compound  case  theory  remark  result
a bilayer of SnSSe (Se-Sn-S from the bottom) on ZrSe2 in AbC CbA stacking  sites lettered from the bottom, anions in capitals, strained to a common lattice  HSE06-D3(BJ) on r2SCAN+rVV10 geometries  not checked against measurements; sensitive to the layer spacing, which this method didn't relax  stacking energy ΔE_stack relative to the AbC AcB registry 130.52 meV per unit cell
a bilayer of ZrSSe (S-Zr-Se from the bottom) on ZrS2 with its upper layer shifted 7/12 of the cell's long diagonal from AbC CbA stacking  sites lettered from the bottom, anions in capitals, strained to a common lattice, AbC AcB is at 1/3  r2SCAN+rVV10  not checked against measurements  stacking energy ΔE_stack relative to the AbC AcB registry 6.09 meV per unit cell; vertical separation between the closest atomic planes of neighboring layers 3.111 angstrom; potential step ΔV (upper minus lower vacuum) -63.5 mV